Simulation summary

vdW-DF3-opt1 run on Hg3ZnSe2Te2 in Cmm2, orthorhombic finished: theoretical band gap Eg = 0.00 eV
HSE06 run on Zn2PtSc in Fm-3m, cubic finished: theoretical band gap Eg = 0.00 eV
TASK run on SnZrCa2N4 in P2/m, monoclinic, at 6 GPa finished: theoretical band gap Eg = 2.02 eV
HSE06 run on ZnBeS2 in Pmn21, orthorhombic finished: theoretical band gap Eg = 3.91 eV
r2SCAN run on Y6C3Se2S in C2/m, monoclinic (remark: doubtful: the gap is so narrow that the bands may be crossed or inverted) finished: theoretical band gap Eg = 0.12 eV
r2SCAN run on Hg4Be2TeSe5 in Cm, monoclinic finished: theoretical band gap Eg = 0.54 eV
PBE0-1/3 run on BeCN2 in I-4m2, tetragonal, at 10 GPa finished: theoretical band gap Eg = 6.27 eV
B3LYP run on In2C3N6 in C2/m, monoclinic finished: theoretical band gap Eg = 2.77 eV
mBJ run on HgCaF4 in P4/mmm, tetragonal finished: theoretical band gap Eg = 5.10 eV
HSE03 run on Ti5Sc in P-62m, hexagonal finished: theoretical band gap Eg = 0.00 eV
DD-r2SCANH run on AgCuFr2O4 in Amm2, orthorhombic, +1% uniaxial strain along [100] finished: theoretical band gap Eg = 3.96 eV
TASK run on Ag2N2C2SO in Pm, monoclinic finished: theoretical band gap Eg = 2.79 eV
r2SCAN run on SrSiAsP in I212121, orthorhombic finished: theoretical band gap Eg = 1.38 eV
r2SCAN run on Cd2InTlF4Cl2 in I4mm, tetragonal finished: theoretical band gap Eg = 1.77 eV
HSEsol run on RhSrGe2Si in I4mm, tetragonal finished: theoretical band gap Eg = 0.00 eV
HSE06+D3(BJ) run on Bi2GaInS2 in Cm, monoclinic finished: theoretical band gap Eg = 0.76 eV